First-principles data

PBEsol on rescaled r2SCAN geometries run on Pt (Fm-3m), cleavage through a sheet of interstitial H in the (111) plane, 3.72 H atoms/nm² (1 per 4 primitive surface cells), charge-neutral supercell, cleaved between atomic layers 2.27 Å apart finished: change in the relaxed work of separation per H atom (its segregation energy from the crystal to the new surface, negative if it embrittles) = -1.08 eV, relative change in the relaxed work of separation (from the pure crystal's) = -17.4 %
r2SCAN+rVV10 on rescaled PBEsol geometries run on Co (P6_3/mmc), cleavage through a sheet of interstitial H in the (0001) plane, 9.56 H atoms/nm² (1 per 2 primitive surface cells), charge-neutral supercell, cleaved between atomic layers 1.98 Å apart finished: change in the relaxed work of separation per H atom (its segregation energy from the crystal to the new surface, negative if it embrittles) = -0.64 eV, relative change in the relaxed work of separation (from the pure crystal's) = -19.2 %
r2SCAN+rVV10 on r2SCAN geometries run on Ru (P63/mmc), cleavage through a sheet of interstitial H in the (0001) plane, 15.79 H per nm² or 1 per primitive cell of the plane, neutral cell, cut between atomic planes 2.13 Å apart finished: change in the relaxed work of separation per H atom (its segregation energy from the crystal to the new surface, negative if it embrittles) = -0.89 eV, relative change in the relaxed work of separation (from the pure crystal's) = -35.2 %
r2SCAN+rVV10 on r2SCAN geometries run on Cu (Fm-3m), cleavage through a sheet of interstitial H in the (111) plane, 4.52 H per nm² or 1 per 4 primitive cells of the plane, neutral cell, cut between atomic planes 2.06 Å apart finished: change in the relaxed work of separation per H atom (its segregation energy from the crystal to the new surface, negative if it embrittles) = -0.79 eV, relative change in the relaxed work of separation (from the pure crystal's) = -15.4 %
r2SCAN+rVV10 on r2SCAN geometries run on GaAs (F-43m), cleavage through a sheet of interstitial H in the (110) plane, 8.8 H nm⁻² = 2 H per 2D primitive cell, cell charge q = 0, layer spacing d = 2.00 Å at the cut, both sides (Ga + As)-terminated (remark: not checked against measurements; the guests' form in the crystal is probably only metastable) finished: change in the relaxed work of separation per H atom (its segregation energy from the crystal to the new surface, negative if it embrittles) = -0.65 eV, relative change in the relaxed work of separation (from the pure crystal's) = -53.6 %, relaxed work of separation (both faces together) = 0.791 J/m²